Simulation summary

ordered Zr0.5Ti0.5Si in P21/m, -3% (100) biaxial strain | DFT (PBEsol) | average volume per atom: 15.3 Å³/atom
Ag2PbGeO4 in P-3m1, at 4 GPa | DFT (r2SCAN) | average volume per atom: 14.6 Å³/atom
CaCd2PSb in P3m1 | PET-MAD-S 1.6 (machine-learned potential) | G_H: 26.86 GPa | Hill-averaged Young's modulus: 68.44 GPa | elastic stiffness constant C11: 92.99 GPa | elastic stiffness constant C12: 35.75 GPa | elastic stiffness constant C13: 29.16 GPa | elastic stiffness constant C33: 82.03 GPa
β′-AgZn in Pm-3m | DFT (PBEsol) (remark: doubtful) | bulk modulus B: 116 GPa